Computed values

Task: estimate the r2SCAN result for CuPt4Ba2Ge3 (P-4m2).
Answer: shortest Pt–Ge distance 2.56 Å, shortest Pt–Cu distance 2.58 Å and shortest Ba–Cu distance 3.35 Å

Q: What does r2SCAN give for CsNaCl2O6 (C2/c)?
A: The shortest Cl–O distance is 1.47 Å, the shortest Na–O distance is 2.36 Å and the shortest Cs–O distance is 3.09 Å.

Task: estimate the r2SCAN result for IrCuSn2 (P-3m1).
Answer: shortest Ir–Cu distance 2.62 Å and shortest Ir–Sn distance 2.69 Å

Task: estimate the r2SCAN result for Nb2Zr4Ge3C3 (C2/c).
Answer: shortest Nb–C distance 2.19 Å, shortest Zr–C distance 2.30 Å and shortest Nb–Ge distance 2.78 Å

Task: estimate the r2SCAN result for CaIrZnAl (C2/m).
Answer: shortest Ir–Al distance 2.49 Å, shortest Ir–Zn distance 2.57 Å and shortest Ca–Ir distance 2.95 Å

Task: estimate the r2SCAN result for Ag2ClF (Cmce).
Answer: shortest Ag–F distance 2.15 Å and shortest Ag–Cl distance 2.39 Å

Q: What does r2SCAN+rVV10 give for CdSrRbCl5 (C2/c)?
A: The shortest Cd–Cl distance is 2.47 Å, the shortest Sr–Cl distance is 2.77 Å and the shortest Rb–Cl distance is 3.17 Å.

Q: What does r2SCAN give for CdCu2SiTe2S2 (Fmm2)?
A: The shortest Si–S distance is 2.18 Å, the shortest Cu–S distance is 2.33 Å, the shortest Si–Te distance is 2.51 Å and the shortest Cd–S distance is 2.65 Å.

Task: estimate the r2SCAN result for Ga2Tl2Sb2O7 (P-3m1).
Answer: shortest Ga–O distance 1.79 Å, shortest Sb–O distance 1.95 Å and shortest Tl–O distance 3.00 Å

Q: What does r2SCAN give for Ga2Ir2Y3 (Pbcm)?
A: The shortest Ir–Ga distance is 2.55 Å and the shortest Y–Ir distance is 2.89 Å.

Task: estimate the r2SCAN result for ordered Ti2Ga2.5Al0.5 (P4/m).
Answer: nearest-neighbour spacing d(Ga–Ga) 2.66 Å and shortest Ti–Al distance 2.66 Å

Task: estimate the r2SCAN result for ReCsO2Cl4 (P21/c).
Answer: shortest Re–O distance 1.69 Å, shortest Re–Cl distance 2.31 Å and shortest Cs–Cl distance 3.52 Å

Task: estimate the r2SCAN result for In3Sc7 (Immm).
Answer: shortest Sc–In distance 2.88 Å and nearest-neighbour spacing d(Sc–Sc) 3.11 Å

Task: estimate the r2SCAN result for Cm(SO4)(OH) (P21/c).
Answer: shortest H–O distance 0.97 Å, shortest S–O distance 1.46 Å and Cm–O nearest-neighbor distance 2.37 Å

Q: What does r2SCAN+rVV10 give for GaZnCu2Te4 (I-42m)?
A: The shortest Cu–Te distance is 2.54 Å, the shortest Zn–Te distance is 2.62 Å and the shortest Ga–Te distance is 2.63 Å.

Task: estimate the r2SCAN result for AuTi4C3 (P63/mmc).
Answer: shortest Ti–C distance 2.07 Å and shortest Ti–Au distance 2.87 Å

Task: estimate the r2SCAN result for GaCo2Mg (P4/mmm).
Answer: shortest Co–Ga distance 2.56 Å and shortest Mg–Co distance 2.56 Å

Task: estimate the r2SCAN+U+rVV10 result for MnAgTlCl5 (P-1).
Answer: shortest Ag–Cl distance 2.40 Å, shortest Mn–Cl distance 2.46 Å and shortest Tl–Cl distance 3.22 Å

Q: What does r2SCAN give for Ce4OS6 (P63mc)?
A: The shortest Ce–O distance is 2.36 Å and the shortest Ce–S distance is 2.78 Å.

Q: What does r2SCAN+rVV10 give for NdPrTl2S4 (P2/m)?
A: The shortest Nd–S distance is 2.85 Å, the shortest Pr–S distance is 2.87 Å and the shortest Tl–S distance is 3.23 Å.

Task: estimate the r2SCAN+rVV10 result for Cs2TlCl4 (I4/mmm).
Answer: shortest Tl–Cl distance 2.69 Å and shortest Cs–Cl distance 3.38 Å

Task: estimate the r2SCAN+rVV10 result for AgYSe2 (R-3m).
Answer: shortest Ag–Se distance 2.45 Å and shortest Y–Se distance 2.85 Å

Q: What does r2SCAN give for In2Ni6C (Fm-3m)?
A: The shortest Ni–C distance is 1.90 Å and the shortest Ni–In distance is 2.66 Å.

Task: estimate the r2SCAN result for Ir3RhY2P4 (P-4m2).
Answer: shortest Ir–P distance 2.32 Å, shortest Rh–P distance 2.45 Å and shortest Y–P distance 3.08 Å

Q: What does r2SCAN give for Pd4Sc3 (R-3)?
A: The shortest Sc–Pd distance is 2.74 Å and the nearest-neighbour spacing d(Pd–Pd) is 2.77 Å.

Task: estimate the r2SCAN result for AlCrVC (P-3m1).
Answer: shortest Cr–C distance 1.98 Å, shortest V–C distance 2.01 Å and shortest Cr–Al distance 2.69 Å

Q: What does r2SCAN+U give for CoNi2Na3O6 (C2/m)?
A: The shortest Co–O distance is 1.89 Å, the shortest Ni–O distance is 2.00 Å and the shortest Na–O distance is 2.29 Å.

Q: What does r2SCAN give for Nb5ZrC4 (C2/m)?
A: The shortest Nb–C distance is 2.19 Å and the shortest Zr–C distance is 2.28 Å.

Task: estimate the r2SCAN result for Th5LaS6 (C2/m).
Answer: shortest Th–S distance 2.85 Å and shortest La–S distance 2.90 Å

Task: estimate the r2SCAN result for NbNi2Rh (Pmmn).
Answer: shortest Ni–Rh distance 2.57 Å and shortest Nb–Ni distance 2.63 Å

Task: estimate the r2SCAN result for Ga5RhY3 (P-62m).
Answer: shortest Rh–Ga distance 2.69 Å, nearest-neighbour spacing d(Ga–Ga) 2.70 Å and shortest Y–Rh distance 2.84 Å

Task: estimate the r2SCAN result for Os8Y3B6 (Fmmm).
Answer: shortest Os–B distance 2.13 Å and shortest Y–B distance 2.95 Å